{"compound": "HCOO adsorbed on PF3-precovered Mo(110) with 3.6 PF3 per nm²", "system": "simulation cell of 1.12 nm² in the surface plane", "method": "rev-vdW-DF2", "shortest bond from adsorbate O to surface Mo [Å]": 2.14, "shortest bond from adsorbate C to surface Mo [Å]": 2.28, "longest O-C bond length within the adsorbate [Å]": 1.37, "C-H bond length within the adsorbate [Å]": 1.10}
{"compound": "monoclinic hafnium oxide", "space_group": "P21/c, monoclinic", "system": "Pd_Hf, charge +1, spin 1/2, about C1 symmetry, nucleus: O with 1 Pd at 2.01 Å and 2 Hf at 2.32 to 2.33 Å, with the most spin", "method": "r²SCAN on HSE06 geometries", "remark": "in a test radical the isotropic part was over 25% off the all-electron value", "isotropic ¹⁷O hyperfine coupling a [MHz]": -94.1, "axial ¹⁷O hyperfine coupling b (A∥ = a + 2b) [MHz]": -109}
{"compound": "single W adatom on Ta(110) with Zn in a quarter of its top layer", "method": "RPBE", "remark": "the same calculation in r2SCAN+rVV10 missed its lab check on metal adatoms; the added element's arrangement is assumed", "adsorption energy from the free atom (negative if bound) [eV]": -5.832}
{"compound": "rearranged form of bare monoclinic ZrO2(001), after replacing 2.8 O per nm² by 2 Br each", "system": "removal of one surface atom as ZrBr4(g), 1.07 nm² cell", "method": "HSE06//r²SCAN+rVV10", "remark": "not checked against measurements; a rebuilt layer, which a real surface needn't reach; an upper bound", "removal energy (at the easiest site found, with any ligands taken from the surface) [eV]": 2.90}